DFT results

compound  space group  case  method  remark  result
LaPbSn2  P4/mmm, no. 123  -  WC  doubtful: the average over energy may be far from the value at the Fermi level itself, and can even change the other way  average DOS within approximately ±0.4 eV of the Fermi level 0.604 states/eV per atom
CSi2Ti6  P-62m, no. 189  -  DFT-LDA  -  average DOS within approximately ±0.4 eV of the Fermi level 0.567 states/eV per atom
Au4In2Rb  I4/mcm, no. 140  substitutional Cs impurity at the Rb site (Cs_Rb), on 1 of 4 sublattice sites  r2SCAN meta-GGA  -  average DOS within approximately ±0.4 eV of the Fermi level 0.325 states/eV per atom
HfSi4Ti  F222, no. 22  substitutional Zr impurity at the Hf site (Zr_Hf), on 1 of 6 sublattice sites  DFT (PBE)  -  average DOS within approximately ±0.4 eV of the Fermi level 0.353 states/eV per atom
ThCr2Si2-type As2BaRu2  -  substitutional P impurity at the As site (P_As), on 1 of 10 sublattice sites  DFT (PBEsol)  -  average DOS within approximately ±0.4 eV of the Fermi level 0.394 states/eV per atom
C3Hf4N  Pm-3m, no. 221  substitutional Y impurity at the Hf site (Y_Hf) (next to 4 C and 2 N), 25% Y substitution  r2SCAN meta-GGA  -  average DOS within approximately ±0.4 eV of the Fermi level 0.121 states/eV per atom
Ag3Co3Cu3InPd2  P3m1, no. 156  -  MS2  -  average DOS within approximately ±0.4 eV of the Fermi level 0.548 states/eV per atom; spin polarization around the Fermi energy -39.16 %; maximum atom-resolved spin moment 1.893 μB
NbO8Ti2V  P1, no. 1  -  optB88-vdW  -  average DOS within approximately ±0.4 eV of the Fermi level 0.381 states/eV per atom; spin polarization around the Fermi energy 74.65 %; maximum atom-resolved spin moment 1.422 μB
AuBe5-type ZrNi5  F-43m  -  DFT-LDA  doubtful  average DOS within approximately ±0.4 eV of the Fermi level 1.163 states/eV per atom; spin polarization around the Fermi energy -18.18 %
silicon carbide  C2, no. 5  substitutional Sn impurity at the C site (Sn_C) (site 2 of 3), on 1 of 15 sublattice sites  DFT (PBE)  doubtful: the average over energy may be far from the value at the Fermi level itself, and can even change the other way  average DOS within approximately ±0.4 eV of the Fermi level 0.136 states/eV per atom
AlNb2  P63/mmc, no. 194  neutral Al-on-Nb antisite (Al_Nb) (14-fold site), 36-site supercell  DFT (PBEsol)  -  average DOS within approximately ±0.4 eV of the Fermi level 0.683 states/eV per atom
Rh3Ti2Zn3  Fmmm, no. 69  -  LAK  -  average DOS within approximately ±0.4 eV of the Fermi level 0.481 states/eV per atom